| Crystal | Space group | Case | Theory | Remark | Result |
|---|---|---|---|---|---|
| non-crystalline InGaZnO4 | - | O atom (neighbours Ga at 1.81 Å (which has 4 O), In at 2.16 Å (6 O), In at 2.26 Å (6 O); 3.22 Å from the defect) at an O vacancy with one H 3.5 Å away (charge 0; as H on metal; the missing O was bonded to 1 In, 1 Ga and 2 Zn; the metals nearest to the vacant site are Zn at 1.6 Å, Ga at 2.1 Å, Zn at 2.2 Å, Zn at 2.2 Å and Zn at 3.6 Å) | HSE06 on r²SCAN geometries | a learned potential made the glass; this form is never the stable one in HSE06 | net s spin on the atom (in its PAW sphere) 0.002 electrons; net p spin on the atom (in its PAW sphere) 0.052 electrons |
| gaseous RuH2(CO)2 | - | name: dicarbonyldihydridoruthenium | binary-encounter-Bethe (BEB) theory on G0W0 levels//ωB97X-D3(BJ) | not checked against measurements | peak total electron-impact ionization cross section 13.5 Å²; electron energy at the peak of the ionization cross section 81 eV |
| amorphous In-Ga oxide (In:Ga = 2:1) | - | O atom (bonded to 3 In and 1 Ga; 3.87 Å from the defect) at interstitial H (charge +1; as a hydroxyl; nearest metals In at 2.6 Å, In at 2.8 Å, In at 2.8 Å, Ga at 3.3 Å and In at 3.6 Å) | r²SCAN | not checked against measurements; a learned potential made the glass; without the cell's charged background, about 0.2 eV higher per unit of positive charge; with the core hole its sign may differ | initial-state O 1s binding-energy shift (relative to its element's mean in the defect-free film) -0.18 eV; initial-state O 1s binding-energy shift (relative to the same atom without the defect) -0.14 eV |
| third transition state of the Zr-O bond rupture mechanism in the wet etching of ZrO2 by aqueous H2PO4⁻ (cluster model Zr(OH)3-OZr(OH)3) | - | 3 further explicit waters, etchant at 1 mol/L, a path on which the metal first binds the new group; at this point: Zr-O breaks | ωB97M-V/SMD//B3LYP-D4 | - | Zr-O Wiberg bond order (bond to the leaving group) 0.07; intrinsic atomic orbital charge on the central Zr 1.79 e; intrinsic atomic orbital charge on the leaving O -0.73 e |
| amorphous In-Ga-Zn-O (In:Ga:Zn = 2:1:2) | - | O atom (bonded to 2 In and 1 Zn; 3.15 Å from the defect) at interstitial H (charge -1; as a hydroxyl; nearest metals Zn at 2.5 Å, In at 2.7 Å, In at 2.8 Å, In at 3.0 Å and Zn at 3.1 Å) | r²SCAN | not checked against measurements; a learned potential made the glass; metals trap two of the electrons, and in HSE06 such forms are almost never as stable as charge +1; includes a lasting rearrangement of the glass; without the cell's charged background, about 0.2 eV higher per unit of positive charge; with the core hole its sign may differ | initial-state O 1s binding-energy shift (relative to its element's mean in the defect-free film) -0.47 eV; initial-state O 1s binding-energy shift (relative to the same atom without the defect) -0.25 eV |
| chlorinated α-Al2O3(0001), with 5.1 terminal Cl and 5.1 bridging OH per nm² | - | surface Cl atom (bonded to Hf of the adsorbate; accepting an H bond from O; level with the adsorbate-free surface's top heavy atom) beside the adsorbed product of the step O-H* + Hf(NEtMe)4 → O-Hf(NEtMe)3* + HNEtMe, coverage 0.73 per nm² | r²SCAN ΔSCF on r²SCAN+rVV10 geometries | its lab check passed, but had no case like this; the product may have lower forms | core-level Cl 2p3/2 binding energy (from the vacuum level of the adsorbate-free surface, calibrated to one measured line) 205.14 eV |
| the gas-phase protolysis PtH2(MeCp)(CH3) + H2 → PtH3(MeCp) + CH4 | - | - | CCSD(T)//ωB97X-D3(BJ) | the same calculation in ωB97M-V missed its lab check on activation energies; part of the path wasn't followed, so the barrier may be higher; its basis overbinds saddles with such heavy atoms, so the barrier is probably too low | activation enthalpy at 298 K (from separated reactants, singlet path) 189.0 kJ/mol |
| terbium-doped ZrO2, antipolar orthorhombic phase (Pbca), 6.25% of cation sites doped, 1.56% of oxygen sites vacant as compensation | - | zero stress, one Zr30Tb2O63 special quasirandom structure (SQS) | HSE06 on r²SCAN+rVV10 geometries | not checked against measurements | energy relative to the polar Pca21 phase -1.0 meV per formula unit |
| cubic aluminum (Al) | Fm-3m | randomly distributed substitutional Nb on Al sites, 2.9 defects per 100 lattice sites | r²SCAN on PBEsol geometries | - | density of states at the Fermi level 0.38 states/(eV atom) |
| the gas-phase dissociative electron attachment e⁻ + Zr(NH2)3(NMe2) → Zr(NH2)3 + NMe2⁻ | - | - | CCSD(T)//ωB97X-D3(BJ) | not checked against measurements | thermochemical threshold energy at 0 K 3.31 eV |
| restructured fluorinated rutile-TiO2(110) slab with bridging and terminal F, 5.2 O per square nanometre each swapped for 2 F | - | removal of one surface atom as TiF4(g), 1.15 nm² surface cell | rev-vdW-DF2//r²SCAN+rVV10 | not checked against measurements; a rebuilt layer, which a real surface needn't reach; an upper bound; sensitive to the slab's thickness | removal energy (at the easiest site found, with any ligands taken from the surface) 2.26 eV |
| orthorhombic zirconium disilicide (ZrSi2) | Cmcm | gold diffusion via vacancies, replacing Si, paired with a vacancy on the Si sublattice, axis lengths c < a < b | r²SCAN | this method missed its lab check | activation energy of diffusion at a fixed vacancy concentration 1.64 eV |